First-principles data

Task: estimate the SevenNet-l3i5 (machine-learned potential) result for MgS4TeZn4 (P1, No. 1).
Answer: E_form -0.8 eV atom⁻¹

Task: estimate the HSE result for CrK3Mo2O6 (C2/m, No. 12) (remark: not the ground state; doubtful: the cell isn't fully relaxed).
Answer: E_form -1.6 eV atom⁻¹

Task: estimate the MACE-MPA-0 (machine-learned potential) result for CdMgZn2 (Cmmm, No. 65) (remark: without LO-TO splitting).
Answer: maximum zone-center phonon frequency (no LO-TO splitting) 235 cm-1

Task: estimate the DFT-LDA result for W2RuPt (P4/mmm) (remark: without LO-TO splitting).
Answer: maximum zone-center phonon frequency (no LO-TO splitting) 218 cm-1

Q: What does HSE give for Mo9Ta2Ti (Immm, No. 71)?
A: The average DOS within approximately ±0.4 eV of the Fermi level is 0.438 states/eV per atom and the ΔH_mix relative to TiMo3 (Immm) and TaMo3 (Immm) is -0.048 meV atom⁻¹.

Task: estimate the DFT-LDA result for cinnabar (mercury(II) sulfide).
Answer: theoretical lowest direct band-gap energy E_dir 1.325 eV
In experiments on HgS (P3221), the band gap is 2.0 eV (red form).

Q: What does rVV10 give for ZrTe2 (R-3m) (+1.2% uniaxial strain along [11-20])?
A: The volume per atom is 33 Å³/atom.

Task: estimate the SevenNet-0 (machine-learned potential) result for FeOsRhGe (F-43m).
Answer: volume per atom 14 Å³/atom

Q: What does HSE06+D3(BJ) give for AsSnTe2Zr2 (P-4m2, No. 115) (remark: without LO-TO splitting)?
A: The maximum zone-center phonon frequency (no LO-TO splitting) is 244 cm-1.

Q: What does HSE give for HgZn2SeTe2 (Imm2) (+1% uniaxial strain along [010], other dimensions held)?
A: The theoretical VBM–CBM gap is 1.0 eV.

Task: estimate the SevenNet-0 (machine-learned potential) result for Cs2HgSe (Fm-3m).
Answer: Hill shear modulus 7.17 GPa, polycrystalline Young's modulus (Hill) 18.62 GPa, C11 20.96 GPa, C12 12.59 GPa, C44 10.27 GPa and Poisson's ratio (Hill) 0.298

Q: What does r2SCAN+D3(BJ) give for InRh3Zn2 (P4/mmm, No. 123)?
A: The average DOS within approximately ±0.2 eV of the Fermi level is 0.366 states/eV per atom.